Simulation summary

When an In atom (bonded to 6 O; 2.93 Å from the defect) at interstitial H (charge -1; as a hydroxyl; nearest metals In at 2.4 Å, Zn at 2.5 Å, In at 2.7 Å, In at 2.9 Å and In at 2.9 Å) in amorphous In-Zn oxide (In:Zn = 5:1) is calculated with r²SCAN (remark: such values missed their lab check, which had only other elements; a learned potential made the glass; it may ionize in a larger cell; metals trap two of the electrons, and in HSE06 such forms are almost never as stable as charge +1), the ¹¹⁵In C_Q is 357 MHz and the quadrupole asymmetry parameter η is 0.89.
We ran LAK on r2SCAN geometries on an In atom (bonded to 5 O at 2.09 to 2.20 Å) in a-InGaO (In:Ga = 1:1) (quenched sample no. 6, free of defects) (remark: such values missed their lab check, which had only other elements; a learned potential made the glass) and found that its ¹¹⁵In C_Q is 177 MHz.
We ran r²SCAN on an In atom (with a share of the trapped electrons; neighbours O at 2.12, 2.12 and 2.18 Å; nearest metal In at 2.85 Å; 3.11 Å from the defect) at interstitial H (charge -1; as a hydroxyl; nearest metals Zn at 2.4 Å, In at 2.5 Å, Zn at 2.6 Å, In at 2.8 Å and In at 3.1 Å) in a-InZnO (In:Zn = 2:1) (remark: such values missed their lab check, which had only other elements; a learned potential made the glass; metals trap two of the electrons, and in HSE06 such forms are almost never as stable as charge +1; includes a lasting rearrangement of the glass) and found that its ¹¹⁵In C_Q is 254 MHz and its quadrupole asymmetry parameter η is 0.47.
We ran HSE06 on r2SCAN geometries on an In atom (bonded to 6 O; to 5 O without the defect; 3.77 Å from the defect) at an O vacancy with one H 4.2 Å away (charge -1; as H on metal; the missing O was bonded to 2 In, 1 Ga and 1 Zn; the metals nearest to the vacant site are In at 1.6 Å, In at 2.0 Å, Zn at 2.2 Å, Ga at 3.3 Å and Ga at 3.4 Å) in InGaZnO4 in the amorphous state (remark: such values missed their lab check, which had only other elements; a learned potential made the glass; metals trap two of the electrons, and in HSE06 such forms are almost never as stable as charge +1) and found that its ¹¹⁵In C_Q is 288 MHz.
When an In atom (bonded to 5 O and 1 H; to 6 O without the defect; 2.17 Å from the defect) at an O vacancy holding one H (charge +1; as H on metal; the missing O was bonded to 2 In and 1 Ga; nearest metals Ga at 1.9 Å, In at 2.1 Å, In at 2.2 Å, In at 3.4 Å and In at 3.6 Å) in a-InGaO (In:Ga = 2:1) is calculated with LAK on r2SCAN geometries (remark: such values missed their lab check, which had only other elements; a learned potential made the glass), the ¹¹⁵In C_Q is -322 MHz.
We ran r²SCAN on an In atom (bonded to 6 O; 3.23 Å from the defect) at an O vacancy holding two H (charge 0; as two H on metals; the missing O was bonded to 1 In and 3 Zn; nearest metals In at 2.0 Å, Zn at 2.1 Å, Zn at 2.1 Å, Zn at 2.3 Å and In at 3.3 Å) in a-InZnO (In:Zn = 1:3) (remark: such values missed their lab check, which had only other elements; a learned potential made the glass) and found that its ¹¹⁵In C_Q is 192 MHz and its quadrupole asymmetry parameter η is 0.77.
When an In atom (bonded to 5 O; 3.76 Å from the defect) at an O vacancy holding one H (charge +1; as H on metal; the missing O was bonded to 2 In, 1 Ga and 1 Zn; nearest metals Ga at 1.7 Å, In at 2.2 Å, In at 2.3 Å, Zn at 2.7 Å and Ga at 3.2 Å) in a-In–Ga–Zn–O with cation ratio In:Ga:Zn = 3:1:1 is calculated with r²SCAN (remark: such values missed their lab check, which had only other elements; a learned potential made the glass; includes a lasting rearrangement of the glass), the ¹¹⁵In C_Q is 307 MHz and the quadrupole asymmetry parameter η is 0.81.
When an In atom (with a share of the trapped electrons; neighbours O at 2.12, 2.18, 2.20 and 2.32 Å; nearest metal Ga at 2.68 Å; 2.12 Å from the defect) at an O vacancy (charge 0; the missing O was bonded to 2 In, 1 Ga and 1 Zn; nearest metals Ga at 1.5 Å, In at 2.1 Å, In at 2.6 Å, Zn at 2.9 Å and Zn at 3.0 Å) in amorphous In-Ga-Zn oxide (In:Ga:Zn = 3:2:1) is calculated with r²SCAN (remark: such values missed their lab check, which had only other elements; a learned potential made the glass), the ¹¹⁵In C_Q is -215 MHz and the quadrupole asymmetry parameter η is 0.71.